Calculated properties

formula & space group & theory & calculated band gap [eV] \\
\hline
VWO$_5$ & #1 & PBEsol+DMFT & 0.50 \\